DFT results

We ran PBEsol on r2SCAN geometries on Si diffusing by the vacancy mechanism in Ni2Al3 in P-3m1, #164 (on Al's site, paired with a vacancy of Al, rich limits set by the pure elements or spontaneous vacancies, ignoring other compounds) (remark: the same calculation in r2SCAN missed its lab check; diffusion in real samples may be far faster) and found that its activation energy for diffusion including vacancy formation in the nickel-rich limit is 3.00 eV and its activation energy for diffusion including vacancy formation in the aluminum-rich limit is 4.04 eV. We ran r²SCAN on Ni vacancy diffusion in NiSi2 in Fm-3m, #225 (self-diffusion, rich limits set by the pure elements or spontaneous vacancies, ignoring other compounds) (remark: this method missed its lab check; diffusion in real samples may be far faster) and found that its activation energy for diffusion including vacancy formation in the nickel-rich limit is 5.25 eV and its activation energy for diffusion including vacancy formation in the silicon-rich limit is 4.91 eV. When K diffusing by the vacancy mechanism in Ag in Fm-3m, #225 (on Ag's site, paired with a vacancy of Ag) is calculated with RPBE on r2SCAN geometries (remark: the same calculation in r2SCAN missed its lab check on differences between solutes), the activation energy for diffusion including vacancy formation, thermal equilibrium vacancies is 0.80 eV and the Q at fixed vacancy concentration is 0.17 eV. When Nb diffusing by the vacancy mechanism in PtAl2 in Fm-3m, #225 (on Al's site, paired with a vacancy of Al, rich limits set by the pure elements or spontaneous vacancies, ignoring other compounds) is calculated with PBEsol on r2SCAN geometries (remark: the same calculation in r2SCAN missed its lab check; diffusion in real samples may be far faster), the activation energy for diffusion including vacancy formation in the platinum-rich limit is 2.27 eV and the activation energy for diffusion including vacancy formation in the aluminum-rich limit is 3.57 eV. We ran r²SCAN on Ca diffusing by the vacancy mechanism in TiC in Fm-3m, #225 (on Ti's site, paired with a vacancy of Ti, rich limits set by the pure elements or spontaneous vacancies, ignoring other compounds) (remark: this method missed its lab check; an upper bound; a lower path may be missing; diffusion in real samples may be far faster) and found that its activation energy for diffusion including vacancy formation in the titanium-rich limit is 8.03 eV and its activation energy for diffusion including vacancy formation in the carbon-rich limit is 7.22 eV. When Rh migration by the vacancy mechanism in NbN in P-6m2 (on Nb's site, paired with a vacancy of Nb, rich limits set by the pure elements or spontaneous vacancies, ignoring other compounds) is calculated with optB86b-vdW on r2SCAN geometries (remark: the same calculation in r2SCAN missed its lab check; diffusion in real samples may be far faster), the activation energy for diffusion including vacancy formation in the niobium-rich limit is 5.83 eV and the activation energy for diffusion including vacancy formation in the nitrogen-rich limit is 3.16 eV. We ran PBEsol on r2SCAN geometries on Co diffusing by the vacancy mechanism in ScAl in Pm-3m, #221 (on Al's site, paired with a vacancy of Al, rich limits set by the pure elements or spontaneous vacancies, ignoring other compounds) (remark: the same calculation in r2SCAN missed its lab check; the whole cell distorts, so it may depend on the cell's size; an upper bound; diffusion in real samples may be far faster) and found that its activation energy for diffusion including vacancy formation in the scandium-rich limit is 2.96 eV and its activation energy for diffusion including vacancy formation in the aluminum-rich limit is 3.89 eV. When Ge migration by the vacancy mechanism in W2C in P-31m (on W's site, paired with a vacancy of W, rich limits set by the pure elements or spontaneous vacancies, ignoring other compounds) is calculated with r²SCAN (remark: this method missed its lab check; diffusion in real samples may be far faster), the activation energy for diffusion including vacancy formation in the tungsten-rich limit is 3.20 eV and the activation energy for diffusion including vacancy formation in the carbon-rich limit is 3.16 eV.